Relaxed structures from a DFT study of C on Al's site at the threading screw (c-type) dislocation in AlN (P63mc)

They can include metastable forms and reference structures, such as a clean host or a free molecule. Learned potentials proposed many of the starting structures, and made any amorphous part.

The defect in the dipole's cell (Al335CN336, charge +1), relaxed in r2SCAN:
672
Lattice="17.0646 -18.8737 2.4891 20.2065 18.8737 -2.4891 0 0 9.9566" pbc="T T T"
N 17.376 11.649 -1.36
N 26.63 11.698 -1.411
N 15.806 14.302 -1.376
N 20.449 11.687 -1.219
N 23.539 11.699 -1.237
N 18.881 14.396 -1.137
N 21.977 14.408 -1.061
Al 14.228 9.85 -1.049
Al 26.661 9.9 -0.86
Al 15.786 12.504 -0.884
Al 15.807 7.196 -0.838
Al 17.354 9.857 -0.788
N 20.392 17.113 -0.806
Al 18.908 7.174 -0.653
Al 25.112 7.207 -0.728
Al 20.451 9.881 -0.662
Al 23.554 9.896 -0.687
Al 25.101 12.59 -0.674
Al 17.358 4.489 -0.56
Al 22.012 7.188 -0.614
Al 18.888 12.575 -0.649
Al 21.992 12.588 -0.583
Al 17.31 15.261 -0.57
Al 20.465 4.488 -0.459
Al 23.574 4.497 -0.493
Al 20.419 15.277 -0.411
Al 18.916 1.802 -0.226
Al 22.022 1.802 -0.205
N 34.404 1.871 -0.14
N 4.907 4.509 -0.107
N 31.099 1.78 -0.001
Al 23.528 -0.889 0.138
Al 1.787 0.89 0.096
Al 4.879 0.885 0.091
N 7.974 4.603 0.091
Al 14.126 -0.92 0.201
Al 7.924 0.924 0.247
Al 35.964 0.886 0.188
N 9.326 2.059 0.166
N 32.827 4.526 0.228
Al 26.58 -0.953 0.319
Al 32.78 0.933 0.255
Al 29.605 -1.396 0.409
N 9.597 7.187 0.39
Al 15.773 -3.57 0.501
Al 25.082 -3.604 0.522
Al 6.445 3.592 0.479
N 11.157 9.867 0.519
N 29.759 -4.554 0.613
N 11.057 -4.481 0.606
N 11.157 4.48 0.58
Al 11.061 1.49 0.668
N 29.688 4.531 0.706
N 12.71 7.174 0.744
Al 12.664 -3.513 0.83
Al 7.976 6.336 0.801
Al 26.609 -6.352 0.875
Al 28.091 -3.728 0.92
N 31.355 -2.018 0.858
Al 31.294 3.562 0.885
Al 9.442 3.756 0.876
N 28.185 7.215 0.908
N 14.257 9.861 0.852
N 12.875 1.943 1.036
N 26.626 9.892 1.039
N 15.814 12.531 1.012
N 7.958 -4.472 1.058
N 14.287 4.531 1.088
N 15.823 7.182 1.062
N 17.369 9.862 1.11
Al 11.125 -6.261 1.189
Al 29.73 -6.343 1.22
N 9.538 -1.73 1.22
N 26.622 4.526 1.181
Al 11.116 6.279 1.155
N 18.912 7.162 1.247
N 25.082 7.203 1.17
N 20.451 9.887 1.24
N 23.536 9.903 1.214
N 25.076 12.606 1.228
Al 9.567 -8.961 1.336
N 4.875 -4.465 1.344
N 17.359 4.456 1.34
Al 29.785 6.318 1.306
N 22.002 7.18 1.288
Al 12.67 8.965 1.296
N 18.901 12.592 1.255
N 21.985 12.608 1.318
N 17.37 15.274 1.332
N 28.11 1.886 1.404
N 20.46 4.461 1.443
N 23.556 4.474 1.408
Al 14.221 11.644 1.435
Al 31.276 -3.693 1.495
Al 9.549 -3.608 1.514
N 6.398 -1.767 1.526
Al 28.219 9.009 1.485
N 20.428 15.31 1.49
Al 8.003 -6.283 1.558
N 34.323 -1.762 1.56
N 15.781 1.737 1.577
N 25.096 1.77 1.625
Al 12.707 3.663 1.552
Al 14.24 6.32 1.562
Al 15.792 8.974 1.6
N 3.308 -1.761 1.665
N 18.899 1.759 1.675
N 22.01 1.764 1.698
Al 28.204 3.726 1.708
Al 26.657 6.338 1.679
Al 25.099 9 1.732
Al 17.355 11.638 1.719
Al 26.64 11.668 1.672
Al 15.861 14.265 1.684
Al 17.344 6.276 1.805
Al 18.903 8.964 1.789
Al 22.002 8.986 1.837
Al 23.542 11.692 1.842
Al 6.444 -3.6 1.915
Al 15.782 3.593 1.91
Al 20.456 6.28 1.916
Al 23.559 6.296 1.88
Al 20.443 11.678 1.86
N 17.314 -0.933 1.996
N 20.44 -0.927 1.992
N 23.543 -0.931 2.041
N 1.773 0.929 1.995
N 4.879 0.932 1.995
Al 29.481 0.885 2.032
Al 25.116 3.613 2.006
Al 18.886 14.367 1.957
Al 21.979 14.386 2.018
Al 3.329 -3.593 2.069
Al 32.578 -1.083 2.063
N 14.103 -0.978 2.122
N 29.439 -0.822 2.076
N 7.929 0.941 2.112
N 35.935 0.921 2.073
Al 18.898 3.59 2.078
Al 22.01 3.594 2.108
Al 7.858 -0.884 2.222
N 26.594 -0.935 2.188
Al 10.655 -0.719 2.201
Al 14.147 0.94 2.186
N 32.728 0.885 2.216
N 18.865 -14.361 2.343
N 18.883 -3.608 2.266
N 22.001 -3.612 2.284
Al 4.86 -0.908 2.334
Al 17.33 0.905 2.339
Al 26.587 0.898 2.338
Al 20.377 17.076 2.26
N 20.44 -6.289 2.443
N 15.758 -3.612 2.396
N 25.114 -3.622 2.426
Al 1.753 -0.906 2.372
Al 35.877 -0.927 2.357
Al 20.449 0.905 2.38
Al 23.551 0.906 2.389
N 10.967 0.996 2.431
N 6.461 3.618 2.384
N 15.756 -14.332 2.461
N 17.323 -11.661 2.529
N 20.429 -11.67 2.489
N 18.882 -8.974 2.527
N 17.325 -6.288 2.5
N 23.556 -6.303 2.533
N 23.524 -11.649 2.601
N 15.769 -8.982 2.645
N 21.988 -8.975 2.552
N 14.2 -11.652 2.713
N 25.108 -8.997 2.726
N 14.209 -6.322 2.701
N 12.635 -3.67 2.734
Al 15.748 -1.764 2.734
Al 18.88 -1.78 2.672
Al 21.99 -1.785 2.694
Al 3.335 1.785 2.677
N 9.546 3.686 2.735
N 8.017 6.313 2.7
N 26.667 -6.313 2.774
N 28.226 -3.613 2.812
Al 25.084 -1.791 2.814
Al 6.418 1.783 2.773
Al 34.371 1.752 2.801
N 31.312 3.715 2.766
Al 17.319 -15.276 2.898
Al 20.416 -15.289 2.861
N 12.641 -8.967 2.901
Al 20.439 -4.474 2.919
N 9.593 8.955 2.867
Al 18.879 -12.581 3.043
N 11.077 -11.652 3.021
Al 17.334 -4.469 2.974
Al 23.543 -4.486 3
Al 9.482 1.842 3.044
Al 4.901 4.486 2.968
Al 14.224 -15.242 3.1
Al 21.97 -12.584 3.081
Al 20.432 -9.878 3.111
Al 18.888 -7.171 3.078
Al 21.984 -7.175 3.098
N 11.078 -6.282 3.09
N 29.788 -6.298 3.117
Al 28.285 -1.737 3.087
N 11.156 6.256 3.056
Al 15.783 -12.556 3.16
Al 17.34 -9.873 3.157
Al 23.518 -9.872 3.218
N 9.53 -8.968 3.233
Al 15.793 -7.184 3.204
Al 14.242 -4.521 3.184
Al 7.969 4.511 3.222
N 29.747 6.321 3.205
N 12.707 8.938 3.197
Al 14.231 -9.861 3.341
Al 25.082 -7.197 3.266
Al 26.628 -4.497 3.258
Al 12.722 -1.945 3.316
Al 31.466 1.985 3.343
Al 32.897 4.57 3.284
N 14.268 11.616 3.336
Al 12.671 -12.556 3.402
N 9.406 -3.715 3.384
N 12.676 3.511 3.449
N 28.19 9.006 3.385
Al 26.632 -9.897 3.459
Al 12.677 -7.175 3.489
N 7.944 -6.316 3.458
N 31.367 -3.546 3.49
N 14.257 6.25 3.457
Al 9.56 7.166 3.461
N 15.82 8.943 3.499
Al 11.123 -9.864 3.642
Al 28.187 -7.212 3.551
N 28.134 3.715 3.574
N 26.625 6.326 3.578
N 25.081 8.997 3.633
Al 11.11 9.836 3.602
N 17.391 11.624 3.614
N 26.622 11.683 3.573
N 15.881 14.244 3.553
Al 11.092 -4.49 3.672
Al 29.708 -4.525 3.723
N 29.745 1.324 3.745
Al 11.072 4.476 3.677
N 17.364 6.249 3.704
N 18.922 8.949 3.687
N 22 8.981 3.738
N 23.534 11.705 3.743
Al 9.56 -7.184 3.847
N 6.404 -3.569 3.824
N 10.948 -1.376 3.798
N 15.802 3.551 3.801
Al 29.799 4.543 3.804
N 20.464 6.259 3.815
N 23.55 6.275 3.782
Al 12.663 7.157 3.835
N 20.445 11.695 3.761
N 32.532 -1.461 3.875
N 25.106 3.578 3.91
Al 14.229 9.829 3.933
N 18.866 14.425 3.861
N 21.974 14.417 3.921
N 3.313 -3.564 3.969
N 18.909 3.563 3.976
N 22.012 3.566 4.007
Al 28.223 7.223 3.978
N 7.875 -0.867 4.069
N 14.143 0.863 4.1
Al 14.207 4.467 4.143
Al 15.786 7.159 4.141
Al 26.656 9.892 4.121
Al 15.815 12.471 4.107
Al 7.948 -4.58 4.174
Al 9.267 -2.045 4.208
N 4.843 -0.875 4.234
N 17.332 0.874 4.232
N 26.658 0.895 4.217
Al 17.355 9.837 4.193
N 20.387 17.13 4.165
C 31.665 -2.366 4.327
N 1.736 -0.874 4.274
N 35.849 -0.877 4.261
N 20.461 0.878 4.28
N 23.576 0.878 4.291
Al 12.478 1.757 4.255
Al 28.117 1.99 4.335
Al 26.644 4.58 4.289
Al 18.9 7.165 4.324
Al 25.1 7.219 4.256
Al 20.446 9.884 4.317
Al 23.548 9.901 4.294
Al 18.882 12.585 4.332
Al 25.101 12.593 4.305
Al 4.877 -4.492 4.422
Al 17.33 4.476 4.416
Al 22.004 7.19 4.366
Al 21.989 12.595 4.397
Al 17.274 15.303 4.418
Al 20.454 4.485 4.52
Al 23.563 4.499 4.485
N 15.816 -1.818 4.629
N 18.913 -1.806 4.571
N 22.035 -1.809 4.595
Al 34.277 -1.837 4.62
N 3.355 1.812 4.577
Al 15.726 1.794 4.598
Al 20.417 15.292 4.57
Al 3.303 -1.8 4.747
Al 6.401 -1.803 4.662
N 25.186 -1.816 4.716
N 6.496 1.805 4.674
Al 18.887 1.799 4.745
Al 25.126 1.814 4.735
N 34.417 1.861 4.716
N 17.305 -15.255 4.794
N 20.415 -15.259 4.76
N 20.456 -4.492 4.819
Al 22.014 1.801 4.778
N 18.875 -12.569 4.943
N 17.341 -4.495 4.873
N 23.578 -4.502 4.904
N 9.679 1.845 4.9
N 4.931 4.498 4.87
N 14.189 -15.249 4.986
N 21.982 -12.57 4.981
N 20.438 -9.877 5.012
N 18.891 -7.182 4.977
N 22.002 -7.185 4.999
N 15.762 -12.552 5.056
N 17.332 -9.876 5.055
N 23.543 -9.88 5.116
N 15.791 -7.206 5.102
N 14.268 -4.596 5.079
N 26.687 -4.527 5.145
N 12.908 -2.058 5.147
N 28.455 -1.782 5.091
Al 17.362 -0.883 5.069
Al 20.466 -0.886 5.069
Al 23.589 -0.888 5.113
Al 1.797 0.891 5.07
Al 4.913 0.882 5.078
Al 35.962 0.903 5.123
N 31.584 2.358 5.135
N 8.05 4.503 5.112
Al 17.296 -17.086 5.198
N 14.212 -9.849 5.238
N 25.112 -7.211 5.163
Al 14.312 -0.925 5.227
Al 26.766 -0.918 5.246
Al 8.108 0.918 5.176
N 32.929 4.705 5.193
N 12.658 -12.508 5.291
Al 18.902 -3.573 5.345
Al 18.872 -14.385 5.419
N 28.209 -7.267 5.447
N 12.646 -7.179 5.391
Al 22.007 -3.579 5.361
N 9.609 7.171 5.359
Al 15.777 -14.372 5.523
N 11.091 -9.858 5.54
Al 20.444 -6.27 5.522
Al 15.8 -3.586 5.463
Al 25.111 -3.589 5.517
Al 30.137 1.307 5.55
Al 6.469 3.574 5.473
N 11.154 9.847 5.501
Al 17.34 -11.674 5.605
Al 20.429 -11.68 5.567
Al 18.891 -8.971 5.604
Al 21.982 -8.974 5.633
Al 17.348 -6.272 5.574
Al 23.544 -6.284 5.613
N 29.75 -4.674 5.58
N 11.079 -4.478 5.572
N 31.275 -2.332 5.603
Al 11.172 -1.495 5.649
Al 32.925 1.361 5.624
N 11.178 4.478 5.571
Al 23.513 -11.676 5.688
Al 15.802 -8.978 5.724
N 9.53 -7.177 5.748
N 29.736 4.602 5.701
N 12.707 7.159 5.731
Al 14.242 -11.641 5.785
Al 25.082 -9 5.802
Al 14.27 -6.327 5.794
Al 26.64 -6.318 5.841
Al 28.211 -3.63 5.829
Al 9.573 3.513 5.798
Al 8.014 6.279 5.772
N 14.263 9.841 5.829
Al 12.797 -3.753 5.863
N 28.18 7.239 5.878
Al 12.68 -8.964 5.978
N 9.354 -1.945 6.02
Al 31.424 3.919 5.997
N 14.276 4.464 6.024
N 15.819 7.16 6.036
N 26.634 9.916 6.02
N 15.836 12.509 6.003
Al 11.132 -11.644 6.102
N 7.946 -4.536 6.079
Al 11.113 6.259 6.146
N 17.373 9.849 6.09
Al 29.706 -6.41 6.222
Al 11.123 -6.277 6.153
N 12.69 1.725 6.191
N 28.41 1.798 6.231
N 26.679 4.493 6.188
N 18.917 7.159 6.225
N 25.099 7.195 6.156
N 20.455 9.888 6.218
N 23.544 9.903 6.194
N 18.9 12.597 6.231
N 25.086 12.618 6.204
Al 9.57 -8.966 6.31
N 4.873 -4.459 6.323
N 17.362 4.458 6.318
Al 29.773 6.373 6.287
N 22.011 7.177 6.267
Al 12.672 8.952 6.276
N 21.991 12.609 6.297
N 17.333 15.314 6.319
Al 31.287 -3.946 6.429
Al 30.022 -1.252 6.394
N 20.472 4.46 6.421
N 23.582 4.462 6.388
Al 14.23 11.626 6.407
Al 9.526 -3.664 6.54
N 34.25 -1.668 6.53
N 15.832 1.764 6.502
Al 12.685 3.603 6.482
Al 14.236 6.276 6.517
Al 28.219 9.027 6.464
N 20.435 15.315 6.468
Al 7.998 -6.323 6.56
N 3.321 -1.757 6.649
N 6.446 -1.74 6.558
N 31.095 0.225 6.625
N 25.205 1.744 6.637
N 18.922 1.762 6.646
Al 28.289 3.623 6.624
Al 15.792 8.957 6.575
N 22.044 1.762 6.679
Al 26.681 6.321 6.659
Al 25.111 9.003 6.71
Al 17.361 11.63 6.701
Al 26.661 11.704 6.65
Al 15.811 14.267 6.67
Al 17.348 6.276 6.783
Al 18.908 8.961 6.768
Al 22.007 8.986 6.814
Al 20.446 11.681 6.836
Al 23.553 11.696 6.818
Al 6.45 -3.595 6.895
Al 15.79 3.597 6.887
Al 20.462 6.279 6.894
Al 23.571 6.29 6.857
Al 18.877 14.378 6.919
N 17.359 -0.931 6.974
N 20.468 -0.925 6.969
N 23.588 -0.933 7.008
N 1.816 0.934 6.97
N 4.927 0.934 6.973
N 36.009 0.982 7.028
Al 25.153 3.597 6.986
Al 21.988 14.387 6.994
N 17.301 -17.051 7.093
Al 3.332 -3.589 7.052
N 26.744 -0.98 7.147
N 14.306 -0.943 7.092
N 8.133 0.976 7.097
Al 18.908 3.591 7.052
Al 22.026 3.593 7.087
N 18.898 -3.606 7.246
Al 8.083 -0.941 7.165
Al 11.577 0.715 7.177
Al 14.373 0.883 7.199
Al 20.424 17.077 7.245
N 18.88 -14.364 7.32
N 22.013 -3.612 7.26
Al 1.769 -0.9 7.349
Al 4.897 -0.905 7.315
Al 35.911 -0.864 7.34
Al 32.863 -0.548 7.267
Al 17.37 0.908 7.313
Al 26.808 0.9 7.271
N 15.791 -14.319 7.419
N 20.448 -6.291 7.421
N 15.782 -3.614 7.368
N 25.126 -3.629 7.414
N 11.267 -1 7.41
Al 20.474 0.907 7.356
Al 23.604 0.904 7.359
N 33.134 1.278 7.388
N 6.485 3.615 7.369
N 17.339 -11.654 7.503
N 20.44 -11.676 7.467
N 18.89 -8.975 7.503
N 21.996 -8.986 7.532
N 17.336 -6.287 7.475
N 23.559 -6.307 7.512
N 23.547 -11.684 7.584
N 15.784 -8.963 7.623
N 14.238 -11.595 7.685
N 25.106 -9.017 7.699
N 26.658 -6.361 7.735
N 14.227 -6.306 7.694
N 12.693 -3.686 7.723
N 28.213 -3.746 7.703
Al 18.908 -1.778 7.654
Al 22.013 -1.783 7.668
Al 3.372 1.788 7.652
Al 6.492 1.766 7.709
N 9.603 3.668 7.703
N 8.033 6.324 7.663
Al 20.431 -15.292 7.837
Al 15.82 -1.779 7.754
Al 25.118 -1.783 7.767
N 31.297 3.659 7.846
N 9.596 8.963 7.849
Al 17.336 -15.275 7.873
N 12.648 -8.95 7.879
Al 17.349 -4.472 7.949
Al 20.448 -4.475 7.897
Al 34.649 1.974 7.946
Al 14.264 -15.167 8.05
Al 18.888 -12.581 8.021
N 11.09 -11.615 8.007
Al 23.545 -4.489 7.982
Al 12.752 -1.841 8.028
Al 4.917 4.481 7.95
N 11.161 6.278 8.047
Al 21.981 -12.596 8.061
Al 15.8 -12.535 8.128
Al 17.348 -9.866 8.134
Al 20.437 -9.883 8.09
Al 18.895 -7.171 8.055
Al 21.987 -7.182 8.076
N 29.774 -6.354 8.12
N 11.082 -6.256 8.054
Al 31.425 1.777 8.059
Al 23.526 -9.896 8.194
N 9.531 -8.943 8.212
Al 15.806 -7.173 8.191
Al 25.075 -7.221 8.24
Al 26.621 -4.563 8.215
Al 14.272 -4.504 8.211
Al 28.103 -1.975 8.186
Al 8 4.525 8.152
N 29.735 6.308 8.186
N 12.71 8.955 8.173
Al 14.248 -9.826 8.323
N 31.409 -3.771 8.288
N 29.852 -1.383 8.334
Al 9.512 1.945 8.29
Al 32.915 4.54 8.304
N 14.261 11.634 8.303
Al 12.723 -12.45 8.396
Al 26.629 -9.916 8.438
N 9.558 -3.514 8.438
N 12.829 3.71 8.351
N 14.296 6.309 8.417
Al 9.565 7.175 8.445
N 28.19 9.003 8.364
Al 12.681 -7.158 8.462
Al 28.174 -7.237 8.546
N 7.982 -6.256 8.455
N 28.189 3.541 8.536
N 15.825 8.969 8.475
Al 11.124 -9.834 8.623
Al 11.145 4.489 8.636
N 26.65 6.292 8.556
N 25.092 8.99 8.608
Al 11.119 9.852 8.579
Al 29.728 -4.553 8.661
Al 11.164 -4.474 8.669
N 17.374 6.262 8.685
N 18.922 8.959 8.667
N 22.005 8.978 8.715
Al 9.575 -7.16 8.838
N 6.435 -3.554 8.785
N 11.283 1.373 8.773
N 15.831 3.567 8.796
Al 29.789 4.527 8.78
N 20.47 6.262 8.793
N 23.559 6.269 8.757
Al 12.68 7.176 8.8
N 25.117 3.563 8.883
N 3.33 -3.563 8.95
Al 31.496 -2.044 8.991
N 14.354 0.866 9.045
N 18.925 3.565 8.952
N 22.021 3.567 8.985
Al 28.227 7.221 8.968
Al 8.027 -4.472 9.133
N 8.089 -0.863 9.081
N 32.897 -0.809 9.074
Al 14.287 4.576 9.14
Al 9.75 -1.76 9.241
N 1.775 -0.872 9.25
N 4.901 -0.872 9.209
N 35.943 -0.853 9.237
N 17.382 0.875 9.212
N 26.724 0.851 9.182
Al 12.963 2.043 9.181
Al 26.668 4.539 9.246
N 20.473 0.877 9.255
N 23.579 0.87 9.255
Al 4.905 -4.481 9.398
Al 28.104 1.972 9.544
Al 6.506 -1.795 9.579
N 18.88 -1.805 9.554
N 21.993 -1.812 9.567
Al 34.379 -1.79 9.629
N 3.333 1.816 9.552
N 6.423 1.822 9.605
Al 15.826 1.802 9.638
N 20.434 -15.256 9.737
Al 3.345 -1.798 9.718
N 15.739 -1.803 9.655
N 25.069 -1.828 9.662
Al 25.133 1.8 9.679
N 17.33 -15.233 9.777
N 20.439 -4.492 9.798
N 18.881 -12.558 9.922
N 17.314 -4.487 9.852
N 23.55 -4.513 9.881
N 12.552 -1.845 9.885
N 14.269 -15.121 9.953
N 21.988 -12.575 9.961
N 15.782 -12.503 10.028
N 17.33 -9.853 10.033
N 20.435 -9.874 9.99
N 18.881 -7.174 9.956
N 21.991 -7.188 9.976
N 27.945 -2.096 10.004
Al 20.437 -0.886 10.048
N 23.538 -9.886 10.092
N 15.765 -7.176 10.088
N 25.092 -7.236 10.14
N 26.623 -4.615 10.118
N 14.189 -4.499 10.102
Al 17.322 -0.88 10.058
Al 17.362 -17.069 10.173
N 14.204 -9.844 10.222
N 12.651 -12.524 10.295
Al 18.883 -3.573 10.324
Al 21.988 -3.581 10.339
Al 18.893 -14.373 10.4
N 12.631 -7.17 10.36
N 28.213 -7.242 10.443
Al 15.83 -14.295 10.518
Al 20.435 -11.677 10.545
N 11.085 -9.858 10.521
Al 20.437 -6.269 10.5
Al 17.352 -11.646 10.587
Al 18.891 -8.962 10.583
Al 21.98 -8.976 10.609
Al 17.336 -6.264 10.557
Al 23.534 -6.291 10.589
Al 23.519 -11.678 10.658
Al 15.79 -8.96 10.705
N 9.532 -7.169 10.736
Al 14.241 -11.639 10.775
Al 25.074 -9.011 10.782
Al 14.228 -6.274 10.766
Al 12.674 -8.955 10.959
Al 11.123 -11.648 11.083
N 17.286 -17.047 12.077
